{"formula": "Ni1 O6 Ru1 Sr1", "sg": "P312, #149", "case": "substitutional Mn on the Ru site, x_Mn = 25%", "xc": "TM", "electronic density of states near the Fermi level (within about 0.4 eV) [states/eV per atom]": 0.373, "spin polarization near the Fermi level [%]": 61.74, "total spin magnetic moment of the cell [μB]": 6.999, "maximum local spin moment [μB]": 1.897}
{"formula": "xifengite (Fe5Si3)", "case": "substitutional Nb on the Si site, site fraction 1/12", "xc": "DFT (r2SCAN)", "remark": "doubtful: the cells may differ in a second way, such as a distortion that only some of them made, so their differences needn't come from the stated change", "electronic density of states near the Fermi level (within about 0.4 eV) [states/eV per atom]": 0.568, "spin polarization near the Fermi level [%]": -46.30, "total spin magnetic moment of the cell [μB]": 37.23, "maximum local spin moment [μB]": 2.854}
{"formula": "Ca1 Fe1 Ir1 P2", "sg": "I-4m2, #119", "xc": "optPBE-vdW", "electronic density of states near the Fermi level (within about 0.4 eV) [states/eV per atom]": 0.453}
{"formula": "In2 Mg1 Sr2", "sg": "P4/mbm, #127", "xc": "hybrid DFT (HSE06)", "electronic density of states near the Fermi level (within about 0.4 eV) [states/eV per atom]": 0.631}
{"formula": "Se2 Sn1 Te2 Ti1", "sg": "P2/m, #10", "case": "neutral Se vacancy defect, calculated in a cell of 24 atoms", "xc": "DFT-LDA", "electronic density of states near the Fermi level (within about 0.4 eV) [states/eV per atom]": 0.429}
{"formula": "Al1 In1 Ir6", "sg": "P4/mmm, #123", "case": "substitutional Au on the Ir site (next to 4 In and 8 Ir), site fraction 1/24", "xc": "DFT (PBEsol)", "electronic density of states near the Fermi level (within about 0.4 eV) [states/eV per atom]": 0.959}
{"formula": "Co2PdNiTe6", "sg": "R3", "case": "neutral Te vacancy (site 2 of 2), 30-atom cell", "xc": "hybrid DFT (HSE06)", "electronic density of states near the Fermi level (within about 0.4 eV) [states/eV per atom]": 0.442}
{"formula": "Sn1 Ti2", "sg": "P63/mmc, #194", "case": "substitutional Cu on the Sn site, site fraction 1/12", "xc": "SG4", "electronic density of states near the Fermi level (within about 0.4 eV) [states/eV per atom]": 1.037}
{"formula": "C4 Hf5 N2 Zr1", "sg": "P3m1, #156", "case": "neutral C vacancy defect (site 3 of 4), calculated in a cell of 48 atoms", "xc": "DFT (PBEsol)", "electronic density of states near the Fermi level (within about 0.4 eV) [states/eV per atom]": 0.216}
{"formula": "Mo2 Nb1 Ti1", "sg": "Fm-3m, #225", "case": "neutral Mo vacancy defect, calculated in a cell of 32 atoms", "xc": "DFT (PBEsol)", "electronic density of states near the Fermi level (within about 0.4 eV) [states/eV per atom]": 1.137}
{"formula": "C2 N4 Ta3 W3", "sg": "P3m1, #156", "case": "neutral Ta vacancy defect (site 1 of 3), calculated in a cell of 48 atoms", "xc": "DFT (r2SCAN)", "electronic density of states near the Fermi level (within about 0.4 eV) [states/eV per atom]": 0.204}
{"formula": "Rh1 Ti2", "sg": "I4/mmm, #139", "case": "substitutional Mg on the Rh site, site fraction 1/9", "xc": "r2SCAN+SOC", "electronic density of states near the Fermi level (within about 0.4 eV) [states/eV per atom]": 0.608}
{"formula": "C1 Ge2 La2 N1 Zn4", "sg": "C2/m, #12", "xc": "DFT (PBEsol)", "electronic density of states near the Fermi level (within about 0.4 eV) [states/eV per atom]": 0.263, "energy of mixing ΔE_mix (reference states: LaZn2GeN and LaZn2GeC, both in space group Cmcm) [meV per atom]": -7.112}
{"formula": "La1 Mg1 Ru1", "sg": "P31m, #157", "xc": "DFT (PBEsol)", "electronic density of states near the Fermi level (within about 0.4 eV) [states/eV per atom]": 0.580}
{"formula": "I6 Na2 Tc1", "sg": "R-3, #148", "case": "substitutional Br on the I site, site fraction 1/24", "xc": "rVV10", "electronic density of states near the Fermi level (within about 0.4 eV) [states/eV per atom]": 0.844}
{"formula": "Cu6 Ge1 Se8 Ti1", "sg": "I-4m2, #119", "case": "neutral Cu antisite on the Se site (next to 3 Cu and 1 Ge), calculated in a cell of 32 atoms", "xc": "hybrid DFT (HSE06)", "electronic density of states near the Fermi level (within about 0.4 eV) [states/eV per atom]": 0.407}
{"formula": "MgYAu4Al2", "sg": "R-3m", "case": "neutral Mg vacancy, 32-atom cell", "xc": "DFT (PBEsol)", "electronic density of states near the Fermi level (within about 0.4 eV) [states/eV per atom]": 0.368}
{"formula": "As2 Cu1 Ni1 Sr2", "sg": "P-6m2, #187", "case": "neutral Cu antisite on the As site (next to 3 Ni), calculated in a cell of 24 atoms", "xc": "hybrid DFT (HSE06)", "remark": "doubtful", "electronic density of states near the Fermi level (within about 0.4 eV) [states/eV per atom]": 0.226}
{"formula": "L12 NbRu3", "case": "substitutional Ag on the Nb site, site fraction 1/8", "xc": "r2SCAN+rVV10", "electronic density of states near the Fermi level (within about 0.4 eV) [states/eV per atom]": 1.069}
{"formula": "Au14 Ge1 Mn1", "sg": "Amm2, #38", "xc": "DFT (PBEsol)", "electronic density of states near the Fermi level (within about 0.4 eV) [states/eV per atom]": 0.378, "spin polarization near the Fermi level [%]": -11.28, "maximum local spin moment [μB]": 4.027}
{"formula": "Hf1 Sc1 Zr6", "sg": "P-6m2, #187", "case": "substitutional W on the Zr site (site 1 of 2), site fraction 1/18", "xc": "MS-PBEl", "electronic density of states near the Fermi level (within about 0.4 eV) [states/eV per atom]": 0.987}
{"formula": "Al11 Cu6 Ga1 Ir6", "sg": "P1, #1", "case": "two dopants in close proximity", "xc": "HISS", "electronic density of states near the Fermi level (within about 0.4 eV) [states/eV per atom]": 0.058}
{"formula": "C1 Sb2 Sc4", "sg": "I4/mmm, #139", "case": "neutral Sc vacancy defect (14-fold site), calculated in a cell of 35 atoms", "xc": "hybrid DFT (HSE06)", "electronic density of states near the Fermi level (within about 0.4 eV) [states/eV per atom]": 0.557}
{"formula": "CrPt6Au", "sg": "P4/mmm", "case": "Ga substituting for Au, 1 in 4", "xc": "OFR2", "electronic density of states near the Fermi level (within about 0.4 eV) [states/eV per atom]": 1.046, "spin polarization near the Fermi level [%]": 29.66, "maximum local spin moment [μB]": 2.685}
{"formula": "B2 Co1 Mg2 Rh5", "sg": "P4/mbm, #127", "xc": "hybrid DFT (HSE06)", "electronic density of states near the Fermi level (within about 0.4 eV) [states/eV per atom]": 0.253, "spin polarization near the Fermi level [%]": -5.76, "maximum local spin moment [μB]": 2.471}
{"formula": "Cu3 Ga4 Pd1 Y2", "sg": "P-4m2, #115", "case": "neutral Y vacancy defect, calculated in a cell of 30 atoms", "xc": "hybrid DFT (HSE06)", "electronic density of states near the Fermi level (within about 0.4 eV) [states/eV per atom]": 0.392}
{"formula": "Ga4AlN2P3", "sg": "Cm", "xc": "mBEEF", "electronic density of states near the Fermi level (within about 0.4 eV) [states/eV per atom]": 0.044}
{"formula": "Fe12 Pd3 Pt1", "sg": "Im-3m, #229", "case": "neutral Fe vacancy defect, calculated in a cell of 32 atoms", "xc": "DFT (r2SCAN)", "electronic density of states near the Fermi level (within about 0.4 eV) [states/eV per atom]": 0.800, "spin polarization near the Fermi level [%]": -69.44, "total spin magnetic moment of the cell [μB]": 71.36, "maximum local spin moment [μB]": 3.147}
{"formula": "Cl2 Cu1 F1 K1", "sg": "I4/mcm, #140", "case": "substitutional Br on the Cl site, site fraction 1/12", "xc": "HSEsol", "electronic density of states near the Fermi level (within about 0.4 eV) [states/eV per atom]": 0.149}
{"formula": "N3 Ti2 Zr1", "sg": "P-3m1, #164", "case": "neutral N vacancy defect (site 2 of 4), calculated in a cell of 48 atoms", "xc": "hybrid DFT (HSE06)", "electronic density of states near the Fermi level (within about 0.4 eV) [states/eV per atom]": 0.314}
{"formula": "Bi1 Te2 Y3", "sg": "C2/m, #12", "xc": "BEEF-vdW", "electronic density of states near the Fermi level (within about 0.4 eV) [states/eV per atom]": 0.528}
{"formula": "Rh3 W1", "sg": "C2/m, #12", "xc": "r2SCAN+D3(BJ)", "electronic density of states near the Fermi level (within about 0.4 eV) [states/eV per atom]": 0.677}